polar Pca2₁ ZrO2 containing Be on 3.12% of cation sites together with compensating O-site vacancies on 1.56% of O sites, in-plane lattice fixed to the polar phase's (111) plane at -2% biaxial strain, most stable orientation of this phase, one Zr31BeO63 special quasirandom structure by r²SCAN+rVV10 → effective coordination number of beryllium 3.0, average length of bonds to Be 1.564 angstrom, effective coordination number of zirconium 6.7, average length of bonds to Zr 2.128 angstrom, effective coordination number of oxygen 3.3, average length of bonds to O 2.101 angstrom